Q: What does rev-vdW-DF2 with spin-orbit coupling give for a 5-layer stack of MoS2 in AbA CaC BcB CaC AcA stacking (stacking sequence read from the bottom up, capital letters denote anions) (remark: not checked against measurements)?
A: The mean electrostatic potential at layer 2's atoms minus layer 1's (from the bottom) is 71.2 mV, the mean electrostatic potential at layer 3's atoms minus layer 2's (from the bottom) is 61.9 mV, the mean electrostatic potential at layer 4's atoms minus layer 3's (from the bottom) is -62.1 mV and the mean electrostatic potential at layer 5's atoms minus layer 4's (from the bottom) is -10.2 mV.

Task: estimate the rev-vdW-DF2 with spin-orbit coupling result for a 5-layer stack of WS2 in AbA CaC AcA CaC AcA stacking (stacking sequence read from the bottom up, capital letters denote anions) (remark: not checked against measurements).
Answer: mean electrostatic potential at layer 2's atoms minus layer 1's (from the bottom) 67.8 mV, mean electrostatic potential at layer 3's atoms minus layer 2's (from the bottom) -0.1 mV, mean electrostatic potential at layer 4's atoms minus layer 3's (from the bottom) -0.1 mV and mean electrostatic potential at layer 5's atoms minus layer 4's (from the bottom) -8.1 mV